Q: What does rev-vdW-DF2 give for Si-terminated hexagonal MoSi2(10-11) with one Mo atom 2.4 Å below the surface replaced by S (S moves off-site on relaxation) (remark: metastable, as a structure with a displaced host atom lies over 1 eV lower)?
A: The height of S relative to the top atomic plane of the clean surface is -2.57 Å, the off-center displacement of S is 0.84 Å, the nearest S–Si separation is 2.18 Å, the nearest S–Mo separation is 2.46 Å, the atoms-in-molecules (AIM) charge of sulfur is -1.24 e and the Δr_max (host atoms) is 0.33 Å.